Calculated properties

formula, space group, theory, imaginary part of the interband dielectric function at 3 eV, imaginary part of the interband dielectric function at 5 eV
Ni7NbAs2, I4/mmm, r2SCAN, 15, 6.8